Calculated properties

- rutile-phase GeO₂ (space group P42/mnm) with 4.17% of the Ge atoms replaced by Hf (1.5×10²¹ cm⁻³), periodically repeated neutral dopants, lattice constants fixed at the undoped r2SCAN values, no SOC: HSE06 on r2SCAN geometries (remark: not checked against measurements) band center of the second-lowest Hf d-derived conduction-band level relative to E_VBM 6.86 eV, onset of the second-lowest Hf d-derived conduction-band level above the VBM 6.57 eV, second-lowest Hf d CB-level top, E − E_VBM 7.08 eV, filling of the second-lowest Hf d level in the conduction band 0.0 %, localisation on Hf of the next-to-lowest Hf d level in the conduction band 39 %